DFT results

When the reaction HI* → H* + I* on Mo(110) precovered with 2.3 (Cp) per nm² (simulation cell of 1.75 nm² in the surface plane) is calculated with rev-vdW-DF2 (remark: this method missed its lab check on clean surfaces' barriers; the clean surface was searched harder than the layer; the saddle is mainly another motion than the bond's breaking; the clean surface's cell may differ in width; the clean surface's value is doubtful), the transition-state destabilisation relative to the clean surface, both energies referenced to the gas (positive = less stable) is 0.04 eV.